DFT results

Al$_{5}$Sc$_{4}$Y (P4/mmm) was studied in r²SCAN, where its states at the Fermi level equals 0.38 per eV per atom.

SnPt$_{8}$La$_{3}$ (R3m) was studied in r²SCAN, where its states at the Fermi level equals 0.55 per eV per atom.

CuZnAl (Pnma) was studied in r²SCAN, where its states at the Fermi level equals 0.28 per eV per atom.

Ru$_{2}$GdCe$_{2}$ (C2/c) was studied in r²SCAN, where its states at the Fermi level equals 0.74 per eV per atom.

Within r²SCAN, GaNb₆Sn (No. 38) is found to have a states at the Fermi level of 0.56 per eV per atom.

Within r²SCAN, AuCu$_{5}$ (Cmmm) is found to have a states at the Fermi level of 0.30 per eV per atom.

Within r²SCAN, GaAg$_{2}$Ca (Pnma) is found to have a states at the Fermi level of 0.31 per eV per atom.

Within r²SCAN, CuCoP (P4/nmm) is found to have a states at the Fermi level of 0.63 per eV per atom.

In$_{3}$AuSr$_{3}$Ge$_{2}$ (P$\bar{6}$2m) was studied in r²SCAN, where its states at the Fermi level equals 0.21 per eV per atom.

NbWRh6 (P-6m2) was studied in r²SCAN, where its states at the Fermi level equals 0.61 per eV per atom.

RhMgSr (I4/mmm) was studied in r²SCAN, where its states at the Fermi level equals 0.45 per eV per atom.

Au$_{3}$PdSr$_{6}$ (P2$_{1}$/m) was studied in r²SCAN, where its states at the Fermi level equals 0.67 per eV per atom.